Task: estimate the ωB97M-V/SMD//B3LYP-D4 with no outer waters result for [Hf(C3H6NO2)(OH)3(H2O)] (solvent: water) (distorted octahedral, singlet, ligand bound by 1 amine N and 1 carboxyl O; ligand, in any protonation state: β-alaninate).
Answer: Hf–ligand Wiberg bond order (carboxyl O donor) 0.52, Hf-N(amine) bond order (Wiberg) 0.33, minimum hafnium–hydroxide Wiberg bond index 0.82, highest WBI among the Hf–OH bonds 0.87 and Wiberg index of the hafnium–water bond 0.28

Task: estimate the ωB97M-V/SMD//B3LYP-D4 with no outer waters result for [Hf(C2H3O2)(OH)4(H2O)]- in aqueous media (octahedral, singlet, ligand bound by 1 carboxyl O; ligand, in any protonation state: acetate).
Answer: Hf–ligand Wiberg bond order (carboxyl O donor) 0.41, minimum hafnium–hydroxide Wiberg bond index 0.71, highest WBI among the Hf–OH bonds 0.80 and Wiberg index of the hafnium–water bond 0.28